DFT results

r²SCAN run on ScTl3C3 (space group P63/mmc) finished: N(E) within ~0.4 eV of EF = 0.193 states/eV per atom
PBEsol run on LiSr2CuO4 (space group P4/mmm) finished: E_form = -2.03 eV per atom
MACE-MPA-0 (machine-learned potential) run on LaCe2Sn3Bi6 (space group C2/m), +1% [010] uniaxial strain finished: mean atomic volume = 29.6 Å^3/atom
PBEsol run on Co4Fe3Pd (space group P-6m2) finished: N(E) within ~0.2 eV of EF = 1.196 states/eV per atom, spin polarization near the Fermi level = -67.30 %, maximum atom-resolved spin moment = 2.480 μB
SevenNet-l3i5 (machine-learned potential) run on HgGaSbSe (space group R3m), on the lattice of HgGaSbTe finished: incompressibility = 25 GPa
MGGAC run on lead tetrafluoride (space group C2/c) (remark: doubtful) finished: orientationally averaged effective hole mass (harmonic average) = 2.877 m_0
LDA run on Y3NiZn2Al3 (space group P-62m), +1% uniaxial strain along [0001] finished: N(E) within ~0.2 eV of EF = 0.726 states/eV per atom
MACE-MPA-0 (machine-learned potential) run on HoFe3Cu2 (space group P6/mmm) finished: E_form = -0.02 eV per atom